{"formula": "clean TiN(100) slab", "case": "C atom (bonded to 2 O and C) of intact adsorbed EtCOOH, adsorbed at a surface density of 0.86 × 10¹⁴ per cm²", "xc": "r²SCAN ΔSCF on r²SCAN+rVV10 geometries", "remark": "not checked against measurements; at best metastable, as a reacted form is lower", "core-level C 1s binding-energy shift (relative to C bonded to 2 O and C in gaseous EtCOOH, after adding the adsorbate-free surface's work function) [eV]": -4.57, "initial-state part of the C 1s shift (relative to C bonded to 2 O and C in gaseous EtCOOH, after adding the adsorbate-free surface's work function) [eV]": 0.38, "final-state (screening) part of the C 1s shift (relative to C bonded to 2 O and C in gaseous EtCOOH, after adding the adsorbate-free surface's work function) [eV]": -4.95}
{"formula": "amorphous SiO2 with 4.1 OH per nm²", "case": "C atom (in a molecule with no bond to the surface; bonded to 3 H and Hf) of intact adsorbed Hf(MeCp)2Me(OMe), coverage 0.69 per nm²", "xc": "r²SCAN ΔSCF on r²SCAN+rVV10 geometries", "remark": "not checked against measurements; one small patch, and a learned potential made the glass; the surface is metastable, as it has a lower form", "core-level C 1s binding-energy shift (relative to C bonded to 3 H and Hf in gaseous Hf(MeCp)2Me(OMe)) [eV]": 0.37, "initial-state part of the C 1s shift (relative to C bonded to 3 H and Hf in gaseous Hf(MeCp)2Me(OMe)) [eV]": 0.95, "final-state (screening) part of the C 1s shift (relative to C bonded to 3 H and Hf in gaseous Hf(MeCp)2Me(OMe)) [eV]": -0.58}
{"formula": "amorphous HfO2 with 6.7 OH groups/nm²", "case": "C atom (bonded to 3 H and Al; C-Al 1.99 Å) of intact adsorbed AlMe3, adsorbed at a surface density of 0.84 × 10¹⁴ per cm²", "xc": "HSE06 ΔSCF on r²SCAN+rVV10 geometries", "remark": "not checked against measurements; one small patch, and a learned potential made the glass; a bond of the surface opens", "core-level C 1s binding-energy shift (relative to C bonded to 3 H and Al in gaseous AlMe3) [eV]": -1.45}
{"formula": "diamond cubic Si", "case": "carbon–chlorine complex (C_Si–Cl_i), charge -1, atom: C with 3 Si at 1.89 to 1.90 Å, part of the defect", "xc": "PBEsol ΔSCF on r²SCAN geometries", "remark": "such values missed their lab check; one k-point can split like atoms by about 0.3 eV", "core-level C 1s binding-energy shift (relative to C on Si's site at charge 0) [eV]": -2.06}
{"formula": "bare Ir(111)", "case": "C atom (in CH3; bonded to 3 H, and to Ir of the surface; one of 2 alike) of reacted InMe3 (split into CH3In (on Ir) and 2 × CH3 (on Ir)), coverage 0.98 per nm²", "xc": "PBEsol ΔSCF on r²SCAN+rVV10 geometries", "remark": "not checked against measurements; other products may be lower", "core-level C 1s binding-energy shift (relative to C bonded to 3 H and In in gaseous InMe3, after adding the adsorbate-free surface's work function) [eV]": -0.98}
{"formula": "hydroxylated α-Al2O3(0001), with 15.3 bridging OH per nm²", "case": "C atom (in C10H24MoN3; bonded to 3 H and N; one of 2 alike) of the adsorbed product of the step O-H* + Mo(NtBu)2(NMe2)2 → O-Mo(NtBu)2(NMe2)* + HNMe2, coverage 0.73 per nm²", "xc": "HSE06 ΔSCF on r²SCAN+rVV10 geometries", "remark": "not checked against measurements; the product may have lower forms", "core-level C 1s binding-energy shift (relative to C bonded to 3 H and N in gaseous Mo(NtBu)2(NMe2)2) [eV]": -0.45}
{"formula": "bare Mo(110) slab", "case": "C atom (in C4H10Al; bonded to 3 H and C; 3.3 Å above the adsorbate-free surface's top heavy atom) of reacted AlEt3 (split into C4H10Al (on Mo) and C2H5 (on Mo)), adsorbed at a surface density of 0.89 × 10¹⁴ per cm²", "xc": "r²SCAN ΔSCF on r²SCAN+rVV10 geometries", "remark": "not checked against measurements; other products may be lower", "core-level C 1s binding-energy shift (relative to C bonded to 3 H and C in gaseous AlEt3, after adding the adsorbate-free surface's work function) [eV]": -1.11, "initial-state part of the C 1s shift (relative to C bonded to 3 H and C in gaseous AlEt3, after adding the adsorbate-free surface's work function) [eV]": 1.27, "final-state (screening) part of the C 1s shift (relative to C bonded to 3 H and C in gaseous AlEt3, after adding the adsorbate-free surface's work function) [eV]": -2.38}
{"formula": "Ru(0001) with a quarter monolayer of atomic oxygen adsorbed at hcp hollows in a (2×2) arrangement", "case": "C atom (in C8H13Pt; bonded to 3 C and Pt) of the adsorbed product of the step Pt(MeCp)Me3 → Pt(MeCp)Me2* + Me*, adsorbed at a surface density of 0.99 × 10¹⁴ per cm²", "xc": "r²SCAN ΔSCF on r²SCAN+rVV10 geometries", "remark": "not checked against measurements; the product may have lower forms", "core-level C 1s binding-energy shift (relative to C bonded to 3 C and Pt in gaseous Pt(MeCp)Me3, after adding the adsorbate-free surface's work function) [eV]": -0.53, "initial-state part of the C 1s shift (relative to C bonded to 3 C and Pt in gaseous Pt(MeCp)Me3, after adding the adsorbate-free surface's work function) [eV]": 1.58, "final-state (screening) part of the C 1s shift (relative to C bonded to 3 C and Pt in gaseous Pt(MeCp)Me3, after adding the adsorbate-free surface's work function) [eV]": -2.11}
{"formula": "bare C54-TiSi2(001)", "case": "C atom (bonded to 3 H and N; one of 3 alike) of intact adsorbed NMe3, coverage 0.64 per nm²", "xc": "RPBE ΔSCF on r²SCAN+rVV10 geometries", "remark": "not checked against measurements; the thin slab distorts; the surface is metastable, as it has a lower form", "core-level C 1s binding-energy shift (relative to C bonded to 3 H and N in gaseous NMe3, after adding the adsorbate-free surface's work function) [eV]": -1.29}
{"formula": "pristine am-InGaZnO4 surface", "case": "C atom (in C2H3O2; bonded to 3 H and C) of reacted acetic acid (split into C2H3O2 (on In and Zn) and H (on O)), adsorbed at a surface density of 0.86 × 10¹⁴ per cm²", "xc": "r²SCAN ΔSCF on r²SCAN+rVV10 geometries", "remark": "not checked against measurements; one small patch, and a learned potential made the glass; other products may be lower", "core-level C 1s binding-energy shift (relative to C bonded to 3 H and C in gaseous AcOH) [eV]": -0.40, "initial-state part of the C 1s shift (relative to C bonded to 3 H and C in gaseous AcOH) [eV]": 0.85, "final-state (screening) part of the C 1s shift (relative to C bonded to 3 H and C in gaseous AcOH) [eV]": -1.25}
{"formula": "bare Cu(111) slab", "case": "C atom (bonded to H, 2 C and Hf; one of 5 alike) of intact adsorbed HfCp(NMe2)3, adsorbed at a surface density of 0.67 × 10¹⁴ per cm²", "xc": "RPBE ΔSCF on r²SCAN+rVV10 geometries", "remark": "not checked against measurements; a charge-transfer final state, so the main line may lie higher", "core-level C 1s binding-energy shift (relative to C bonded to H, 2 C and Hf in gaseous HfCp(NMe2)3, after adding the adsorbate-free surface's work function) [eV]": 0.07}
{"formula": "(0001) surface of β-Si3N4 with NH2 and NH coverages of 6.0 and 6.0 nm⁻²", "case": "C atom (in C8H10O2Ru; bonded to 3 H and C; one of 2 alike) of the adsorbed product of the step Ru(dmbd)(CO)3 → Ru(dmbd)(CO)2* + CO (dmbd = 2,3-dimethylbutadiene), adsorbed at a surface density of 0.67 × 10¹⁴ per cm²", "xc": "PBEsol ΔSCF on r²SCAN+rVV10 geometries", "remark": "not checked against measurements; the product may have lower forms", "core-level C 1s binding-energy shift (relative to C bonded to 3 H and C in gaseous Ru(dmbd)(CO)3) [eV]": -1.67}